crystal & space group & system & functional & remark & result \\
\hline
In-Ga-Zn oxide (amorphous, 2:3:1 metal atomic ratio) & - & O atom (bonded to 1 In, 1 Ga and 2 Zn; to 2 In, 1 Ga and 1 Zn without the defect; 2.45 Å from the defect) at interstitial H (charge -1; as H on metal; nearest metals In at 1.8 Å, Ga at 1.9 Å, In at 2.5 Å, Zn at 2.6 Å and In at 3.2 Å) & LAK on r²SCAN geometries & such values missed their lab check; a learned potential made the glass; usually not the lowest form at this charge; the sign means little, as η is near 1 & quadrupole coupling C_Q of ¹⁷O 1.08 MHz \\
Au & No. 225 & interstitial S at the 1/2⟨110⟩ 60° dislocation, Burgers vector b = 1/2⟨110⟩, ξ = ⟨110⟩, glide on (111), linear defect density of 1 per 8.7 Å & DFT-PBEsol & - & distance from S to its nearest atom (in the bulk) 2.27 Å; Löwdin charge of S (in the bulk) -0.45 e \\
Al & No. 225 & randomly placed I atoms on Al sites, defect-to-lattice-site ratio 5.8:100, frozen ions, orientationally averaged & PBEsol + Kubo-Greenwood & the lattice partly rebuilt itself on relaxing; a cell changed shape, which a film might not allow & residual resistivity 27.7 μΩ cm; residual resistivity per defect concentration 4.8 μΩ cm per % of sites \\
three-coordinated Si defect (2 × Si, 1 × O neighbors) near the interface of Si(001) with a SiO2/HfO2 stack, SiO2 next to the Si & - & 0.6 Å into the Si from interface 1, the upper (001) face of Si against SiO2, total charge 0, reaction: Si• + HF → Si-F + H & hybrid DFT (HSE06) & one path at one site in one model; not checked against measurements & reaction energy from separated reactants to separated products -0.02 eV \\
amorphous In-Ga mixed oxide with a molar In-to-Ga ratio of 1:2 & - & O atom (bonded to 3 Ga; 3.35 Å from the defect) at interstitial H (charge +1; as a hydroxyl; nearest metals Ga at 2.5 Å, Ga at 2.6 Å, Ga at 2.8 Å, Ga at 2.9 Å and In at 3.1 Å) & DFT (r2SCAN) & not checked against measurements; a learned potential made the glass; includes a lasting rearrangement of the glass; without the cell's charged background, about 0.2 eV higher per unit of positive charge; with the core hole its sign may differ & initial-state O 1s binding-energy shift (relative to its element's mean in the defect-free film) 0.29 eV; initial-state O 1s binding-energy shift (relative to the same atom without the defect) -0.04 eV \\
amorphous InGaZnO4 (cooled at 3 K/ps) & - & O atom (bonded to 1 In and 2 Ga; to 1 In, 2 Ga and 1 Zn without the defect; 2.57 Å from the defect) at an O vacancy with one H 3.4 Å away (charge -1; as H on metal; the missing O was bonded to 2 Ga and 2 Zn; the metals nearest to the vacant site are Zn at 1.3 Å, Zn at 1.6 Å, Ga at 2.3 Å, In at 2.8 Å and Ga at 3.2 Å) & HSE06 on r²SCAN geometries & such values missed their lab check; a learned potential made the glass; it may ionize in a larger cell; metals trap two of the electrons, and in HSE06 such forms are almost never as stable as charge +1; the sign means little, as η is near 1 & quadrupole coupling C_Q of ¹⁷O -4.11 MHz \\
an interstitial O2 molecule in amorphous In-Ga-Zn oxide (In:Ga:Zn = 1:1:2) & - & mean over sites beside voids, Fermi level at the conduction band minimum, against O2 gas & DD-PBE0 & a learned potential made the glass; not checked against measurements, and a related check on crystals missed; without dispersion & formation energy (charge -1) -0.09 eV \\
clean CoSi2(111) surface with Si–Co–Si trilayer termination & - & Ru atom (bonded to 4 O, and to Co of the surface) of intact adsorbed RuO4, at a coverage of 0.91/nm² & RPBE ΔSCF on r²SCAN+rVV10 geometries & its lab check passed, but had no case like this; partly dissociated, with a bond stretched by over 18%; may be in another magnetic state; its calibration, in a metal, may not carry over; at best metastable, as a reacted form is lower; a bond of the surface opens; less sure for a transition metal in a compound & core-level Ru 3d5/2 binding energy (from the Fermi level, calibrated to one measured line) 280.01 eV \\
ordered In0.25Al0.75P & No. 215 & aluminum-site erbium (Er_Al), ordered alloy, elemental reference states for all atomic chemical potentials & hybrid DFT (HSE06) & the guest's 4f shell is frozen; not checked against measurements & formation energy with Fermi level in mid gap -0.28 eV; most stable charge with Fermi level in mid gap 0.00 e; formation energy with Fermi level at valence band top (charge 0) -0.28 eV \\
4H-SiC & No. 186 & magnesium-gallium pair (Mg_Si–Ga_Si), S = 1 defect in 4H, Q = -1, occupying Si_h and Si_k, ~C1 symmetry & r²SCAN on HSE06 geometries & the ground state is unsure & net spin on all the C atoms 1.85 electrons; net spin on all the Ga atoms 0.00 electrons; net spin on all the Mg atoms 0.10 electrons; net spin on all the Si atoms 0.05 electrons \\
α-Al2O3 & No. 167 & oxygen-lanthanum pair (O_i–La_Al), charge 0, C1 symmetry, local vibrational mode: the 2nd highest of 2, mainly a stretch of Al-O & RPBE at r²SCAN's lattice & its lab check passed, but had no case like this; may lie within the host's longitudinal optical band & harmonic wavenumber 893 cm-1 \\
pristine (100) face of MgO & - & ordered monolayer of the sulfonic acid C4H10O3S (R-SO3H → RSO3* + H*, R = butyl, H* on a surface anion), 2-molecule cell, 3.25 molecules/nm² & rev-vdW-DF2 & this kind of calculation missed its lab check; such changes were mostly too negative & change in work function on coating (the step in the vacuum level, with no band bending) 1.28 eV \\